Simulation summary

| Formula | Symmetry | Theory | B_0 [GPa] |
|---|---|---|---|
| TiCrAg | P4/nmm | DFT (r2SCAN) | 109 |